DFT results

[DFT (r2SCAN)] La2NiIrZn4 (Amm2): shortest Ni–Zn bond length = 2.54 Å, shortest Ir–Zn bond length = 2.62 Å, shortest La–Ni bond length = 2.67 Å, shortest La–Ir bond length = 2.73 Å
[r²SCAN+U] K3Mg2NiF9 (P-3m1): shortest Mg–F bond length = 1.98 Å, shortest Ni–F bond length = 2.01 Å, shortest K–F bond length = 2.81 Å
[DFT (r2SCAN)] MgSe2 (R-3m): NN Se–Se separation = 2.38 Å, shortest Mg–Se bond length = 2.73 Å
[DFT (r2SCAN)] Li2TlAgCl6 (R3): shortest Li–Cl bond length = 2.52 Å, shortest Tl–Cl bond length = 2.59 Å, shortest Ag–Cl bond length = 2.63 Å
[DFT (r2SCAN)] Co5Ga2As (Pbam): shortest Co–As bond length = 2.31 Å, shortest Co–Ga bond length = 2.40 Å
[r²SCAN+rVV10] Rb4NiAs2 (R-3m): shortest Ni–As bond length = 2.21 Å, shortest Rb–Ni bond length = 3.51 Å, shortest Rb–As bond length = 3.52 Å
[DFT (r2SCAN)] LaY2Sn (Cmcm): shortest Y–Sn bond length = 3.22 Å, shortest La–Sn bond length = 3.36 Å
[r²SCAN+U] Ba5Fe3W2O15 (C2/m): shortest W–O bond length = 1.89 Å, shortest Fe–O bond length = 1.91 Å, shortest Ba–O bond length = 2.79 Å
[r²SCAN+rVV10] C10H2I2O2S2 (P21/c): shortest C–H bond length = 1.08 Å, shortest C–O bond length = 1.23 Å, NN C–C separation = 1.38 Å, shortest C–S bond length = 1.71 Å, shortest C–I bond length = 2.06 Å
[r²SCAN+rVV10] K3La2TbSe6 (C2/m): shortest Tb–Se bond length = 2.91 Å, shortest La–Se bond length = 3.01 Å, shortest K–Se bond length = 3.28 Å
[DFT (r2SCAN)] Mg4RhPd2Au (R-3m): shortest Mg–Rh bond length = 2.67 Å, shortest Mg–Pd bond length = 2.69 Å, shortest Mg–Au bond length = 2.76 Å
[DFT (r2SCAN)] Ca2CuZn (P4/mmm): shortest Ca–Cu bond length = 3.08 Å, shortest Ca–Zn bond length = 3.14 Å
[DFT (r2SCAN)] NiInZrSe3 (Cmcm): shortest Ni–Se bond length = 2.38 Å, shortest Zr–Se bond length = 2.71 Å, shortest In–Se bond length = 3.16 Å
[r²SCAN+rVV10] La3CBi (Pnma): shortest La–C bond length = 2.45 Å, shortest La–Bi bond length = 3.37 Å
[r²SCAN+rVV10] C20H24 (R-3): shortest C–H bond length = 1.08 Å
[r²SCAN+U] CaAg2CuF6 (P21/c): shortest Cu–F bond length = 1.93 Å, shortest Ca–F bond length = 2.22 Å, shortest Ag–F bond length = 2.36 Å